DFT-HSE06 gives an O atom (bonded to 3 In at 2.16 to 2.39 Å and 1 Hf at 2.19 Å; 4.6 Å from the defect's centre; 1.1 Å into the amorphous In3GaZn2O8 from the interface) at an O vacancy (charge 0; 0.5 Å into the amorphous In3GaZn2O8 from the interface) in a stack of amorphous HfO2 on amorphous In3GaZn2O8 (remark: one small model of the interface) an IAO partial charge on O in the ground state of -0.84 e.

HSE06 on HSE06+D3(BJ) geometries predicts that an O atom (bonded to 3 Hf at 2.00 to 2.20 Å; 1.1 Å from the defect's centre; 3.4 Å into the amorphous HfO2 from the interface) at an O vacancy (charge +2; 4.2 Å into the amorphous HfO2 from the interface) in a stack of a-HfO2/ML-WSe2 (remark: one small model of the interface; atoms move off their sites) has an IAO partial charge on O in the ground state of -0.77 e.

DFT-HSE06 gives an O atom (bonded to 1 H at 0.98 Å, 1 Zn at 1.97 Å, 1 Ga at 1.98 Å and 1 In at 2.45 Å; bonded to the added H; 1.6 Å into the amorphous In3GaZn2O8 from the interface) at an In vacancy with added 2 H (charge +1; 1.5 Å into the amorphous In3GaZn2O8 from the interface) in a stack of amorphous In3GaZn2O8 capped with amorphous Al2O3 (remark: one small model of the interface; includes a wider rearrangement of the stack) an IAO partial charge on O in the ground state of -0.84 e.

DFT-HSE06 predicts that an O atom (bonded to 3 Hf at 2.04 to 2.11 Å; 2.5 Å from the defect's centre; 3.8 Å into the amorphous HfO2 from the interface) at an O vacancy (charge +1; spin moment 1 μB; 3.2 Å into the amorphous HfO2 from the interface) in a stack of (001)Si/HfO2 structure (remark: one small model of the interface) has an IAO partial charge on O in the ground state of -0.73 e.